Computed values

r²SCAN+U shifted to the HSE06 gap run on BaCaCo2Fe2O7 in P1 finished: theoretical optical absorption onset relative to Eg = 0.59 eV, direct absorption onset at α = 10 μm⁻¹ = 4.00 eV, direct-transition absorption coefficient α(589 nm) = 0.00 per μm, limiting efficiency of a 0.5-micrometre-thick solar cell based on the direct absorption spectrum = 7.3 %
DFT (r2SCAN) run on RhPtZn in Cm, no. 8 finished: worst-axis ρ0λ = 13.0 ×10⁻¹⁶ Ω m²
DFT (r2SCAN) run on NiInCr4Se8 in F-43m, no. 216 finished: energy separation to the next valence band of the same spin = 0.00 eV
r²SCAN+rVV10 run on Tl2ErYS4 in P2/m, no. 10 (remark: 4f levels left out) finished: theoretical direct gap Eg^dir = 1.95 eV, theoretical Eg (with SOC) = 1.50 eV, theoretical min. direct gap (incl. SOC) = 1.91 eV
DFT (r2SCAN) run on YHfCu6 in Pmm2, no. 25 finished: intraband plasma frequency = 3.91 eV, root mean square (RMS) electron velocity on the Fermi surface = 4.14 ×10⁵ m/s, λ × ρ0 = 14.8 ×10⁻¹⁶ Ω m², smallest intraband plasma frequency = 3.42 eV, highest plasma frequency ωp in any direction = 4.39 eV, electrical resistivity times electron mean free path (ρ·λ) for transport along the best axis = 12.0 ×10⁻¹⁶ Ω m²
DFT (r2SCAN) run on AgAlSi3O8 in P-1, no. 2 finished: slope of Eg versus pressure = -9.7 meV/GPa, theoretical band-gap deformation potential dE_g/d ln V = 0.71 eV, theoretical dE_g^dir/d ln V = 0.96 eV, hydrostatic bulk modulus = 73.3 GPa
DFT (r2SCAN) run on PdAg4Au7 in P-1, no. 2 finished: elastic tensor component C44 = 28.1 GPa, elastic tensor component C55 = 27.6 GPa, elastic tensor component C66 = 35.2 GPa, elastic tensor component C14 = 1.1 GPa, elastic tensor component C15 = -12.3 GPa, elastic tensor component C16 = -0.6 GPa
DFT (r2SCAN) run on Y8CAs3Se4 in R-3m finished: R(450 nm) = 28 %, R(550 nm) = 28 %, R(633 nm) = 20 %, R(650 nm) = 18 %
DFT (r2SCAN) run on GdCuPb in P63mc finished: EFG Vzz (Gd) = -2.65 ×10²¹ V/m², electric field gradient asymmetry η at the gadolinium nucleus = 0.00, magnitude of the Gd quadrupole coupling constant = 81.4 MHz, highest nuclear quadrupole resonance frequency of gadolinium = 40.7 MHz, EFG Vzz (Cu) = 0.21 ×10²¹ V/m², electric field gradient asymmetry η at the copper nucleus = 0.39
DFT (r2SCAN) run on Pd8Sb in I4/mmm finished: mean imaginary dielectric constant ε₂ due to interband transitions at wavelengths of 800 to 2500 nm = 53
DFT (r2SCAN) run on MnRh7 in Fm-3m, no. 225 finished: nearest-neighbour bond length d(Mn–Rh) = 2.69 Å, dNN(Rh–Rh) = 2.69 Å
DFT (r2SCAN) run on SrAl2O(BO3)2 in R32, no. 155 finished: electron band mass = 0.54 m₀
DFT (r2SCAN) run on LiPtAl2 in Fm-3m, no. 225 finished: color coordinate L* = 69, CIE 1976 a* coordinate = 48, colour coordinate b* = 26, metric chroma C*ab = 55
DFT (r2SCAN) run on YZr2Zn in Immm, no. 71 finished: EFG Vzz (Y) = -7.06 ×10²¹ V/m², electric field gradient asymmetry η at the yttrium nucleus = 0.84, EFG Vzz (Zr) = -5.83 ×10²¹ V/m², electric field gradient asymmetry η at the zirconium nucleus = 0.98, magnitude of the Zr quadrupole coupling constant = 24.8 MHz, highest nuclear quadrupole resonance frequency of zirconium = 6.59 MHz
r²SCAN+rVV10 run on GeTe in Pnma, no. 62 finished: elastic tensor component C11 = 37.0 GPa, elastic tensor component C12 = 3.9 GPa, elastic tensor component C13 = 13.1 GPa, elastic tensor component C22 = 83.3 GPa, elastic tensor component C23 = 35.1 GPa, elastic tensor component C33 = 28.9 GPa
r²SCAN+U run on CaCr3(P2O7)2 in P21/c, no. 14 finished: net magnetic moment μ = 0.00 Bohr magnetons per atom
r²SCAN shifted to the HSE06 gap run on RbAgTc2O8 in C2/m, no. 12 finished: static refractive index n(0) = 2.04, high-frequency dielectric constant = 4.16, refractive index at 589 nm = 2.13, long-wavelength birefringence = 0.126, birefringence Δn at 589 nm = 0.185, Vd = 14
DFT (r2SCAN) run on Ta6CoGa2 in P-62m, no. 189 finished: DOS at EF with SOC = 0.51 per eV per atom
r²SCAN+U+rVV10 run on LiV3OF11 in P21, no. 4 finished: mean atomic volume = 11.8 Å^3/atom
r²SCAN+rVV10 shifted to the HSE06 gap run on C19H24Cl2N2O9 in P1, no. 1 finished: direct absorption onset at α = 1 μm⁻¹ = 3.93 eV, theoretical optical absorption onset relative to Eg = 0.17 eV, direct absorption onset at α = 10 μm⁻¹ = 4.02 eV, direct-transition absorption coefficient α(589 nm) = 0.00 per μm, limiting efficiency of a 0.5-micrometre-thick solar cell based on the direct absorption spectrum = 0.1 %
r²SCAN+rVV10 run on C4H4FN3O in P21/c finished: per-atom electron population of the occupied C(2p) states = 2.1, centroid of the occupied C 2p PDOS (E_VBM = 0) = -6.23 eV, per-atom electron population of the occupied H(1s) states = 0.5, centroid of the occupied H 1s PDOS (E_VBM = 0) = -7.54 eV, per-atom electron population of the occupied O(2p) states = 4.7, centroid of the occupied O 2p PDOS (E_VBM = 0) = -3.10 eV
DFT (r2SCAN) run on Ca2IrCu in P4/mmm, no. 123 finished: average atomic basin volume of calcium from Bader analysis = 13.2 Å3, average atomic basin volume of iridium from Bader analysis = 29.6 Å3, average atomic basin volume of copper from Bader analysis = 26.7 Å3
DFT (r2SCAN) run on V2Co2GaSb in I-42d, no. 122 finished: Pugh's ratio B/G = 2.14, longitudinal acoustic velocity = 6.03 km s⁻¹, transverse acoustic velocity = 3.24 km s⁻¹, mean acoustic wave velocity = 3.61 km s⁻¹, Debye temperature θD = 438 K, minimum lattice thermal conductivity = 1.2 W/(m K)
DFT (r2SCAN) run on SrCoIrGe2 in I-4m2 finished: modulus of the Co atomic spin moment with SO coupling = 0.63 μ_B